Simulation summary

Ag2Ba4Pt [#12], (110) slab, 13.5 Å thick by SG4 => workfunction 2.3 eV
Bi2Sb2Se3Te3 [#10] by r2SCAN (remark: doubtful: it includes the strain energy of another functional's geometry) => formation energy per atom -0.2 eV/atom
BMg2Pd2Pt4 [#139] by PBEsol => DOS near E_F (about ±0.4 eV) 0.517 states/eV per atom, E_mix (ref. Mg2Pt6B and Mg2Pd6B, both Fm-3m) -15.51 meV/atom
uranium trisilicide [#221], Lu substituting for U (Lu_U), 1 of 8 replaced by LDA+SOC => substitution energy E_sub 0.4 eV